First-principles data

With r²SCAN, we obtain for Si diffusion along the symmetrical [1-10] tilt boundary (Σ = 3, (111) boundary plane) in face-centred cubic Ir (remark: this method missed its lab check) an Em of the substitutional Si–Ir vacancy pair along [1-10] of 1.63 eV and an Em of the substitutional Si–Ir vacancy pair along [11-2] of 1.63 eV.